Crystal & Space group & System & Theory & Remark & Result \\
\hline
C8H22N2O20 & #2 & pressurized to 4.5 GPa & rev-vdW-DF2 & doubtful & electron effective mass 6.66 m0 \\
BeZn2SeTe2 & P3m1 & - & PBEsol+U & - & atomic volume 24.2 Å3/atom \\
Ca3Sn2GeF18 & R32 & - & PET-MAD-S 1.6 (machine-learned potential) & - & K0 38 GPa \\
ordered Ge0.3Si0.7 & #8 & - & DFT-PBEsol & - & atomic volume 20.9 Å3/atom \\